Computed values

- CaAl2SiGeO8 (space group P3): DFT-PBEsol (remark: doubtful) reciprocal of the direction-averaged inverse hole effective mass 5.452 mₑ
- KLaSnF6 (space group P3): DFT-PBEsol reciprocal of the direction-averaged inverse hole effective mass 2.403 mₑ, Hill-averaged shear modulus GH 21.09 GPa, Young's modulus (Voigt–Reuss–Hill average) 55.70 GPa, second-order elastic constant C11 73.32 GPa, second-order elastic constant C12 40.33 GPa
- Rb2CdF2I2 (space group I4/mmm): BEEF-vdW reciprocal of the direction-averaged inverse hole effective mass 2.139 mₑ, Hill-averaged shear modulus GH 7.99 GPa, Young's modulus (Voigt–Reuss–Hill average) 20.26 GPa, second-order elastic constant C11 31.04 GPa, second-order elastic constant C12 20.60 GPa
- NaZnP (space group P-6m2): TASK reciprocal of the direction-averaged inverse hole effective mass 0.281 mₑ
- SrCaAsBr (space group R3m): DFT-PBEsol reciprocal of the direction-averaged inverse hole effective mass 0.544 mₑ, Hill-averaged shear modulus GH 19.02 GPa, Young's modulus (Voigt–Reuss–Hill average) 47.73 GPa, second-order elastic constant C11 65.25 GPa, second-order elastic constant C12 21.05 GPa
- InGaSe2I2 (space group Cm): DFT-r2SCAN reciprocal of the direction-averaged inverse hole effective mass 0.586 mₑ
- Ag2CaSnCl6 (space group R3): vdW-DF3-opt2 (remark: doubtful) reciprocal of the direction-averaged inverse hole effective mass 1.698 mₑ
- Ga3B2P5 (space group Imm2): BLYP reciprocal of the direction-averaged inverse hole effective mass 0.253 mₑ
- CsAgSe (space group P4/nmm): LDA (VWN) (remark: doubtful) reciprocal of the direction-averaged inverse hole effective mass 0.648 mₑ
- BaO3 (space group Aea2): DFT-PBEsol reciprocal of the direction-averaged inverse hole effective mass 2.299 mₑ, Hill-averaged shear modulus GH 17.95 GPa, Young's modulus (Voigt–Reuss–Hill average) 48.45 GPa, Poisson's ratio (Hill) 0.350, aggregate compressional wave velocity VP 4.062 km s⁻¹
- AgPbIrH6 (space group P3m1): DFT-PBEsol reciprocal of the direction-averaged inverse hole effective mass 0.663 mₑ, second-order elastic constant C11 63.50 GPa, second-order elastic constant C12 59.51 GPa, second-order elastic constant C13 9.35 GPa, second-order elastic constant C33 39.50 GPa
- elpasolite Cs2NaLuBr6 (space group Fm-3m): DFT-r2SCAN (remark: doubtful) reciprocal of the direction-averaged inverse hole effective mass 1.384 mₑ